First-principles data

Cd3Hg2Te5 in Cm, neutral Cd vacancy (site 2 of 3), 30-atom cell, from the pure elements by PET-OMat-S+D3(BJ) (machine-learned potential) → formation energy E_f 1.96 eV
CsMg2Zn2As3 in P-4m2, neutral Cs interstitial, 32-atom cell, from the pure elements by PET-OMat-S (machine-learned potential) → formation energy E_f 4.83 eV